* trigonal FeNiPt [P3m1, no. 156], -1.5% (0001) biaxial strain, out-of-plane dimension fixed: DFT (PBEsol) density of states within about 0.2 eV of the Fermi level 0.832 states/eV per atom, mean Fermi velocity 4.190 10⁵ m/s, spin polarisation near the Fermi level -57.03 %, largest spin moment on one atom 2.793 μB
* hexagonal ordered InSe0.5S0.5 [P-6m2, no. 187]: PBE+D3(BJ) hole mass (harmonic mean over directions) 0.165 m_e, shear modulus (Hill average) 16.09 GPa, Young's modulus (Hill average) 40.62 GPa, elastic constant C11 69.31 GPa, elastic constant C12 24.18 GPa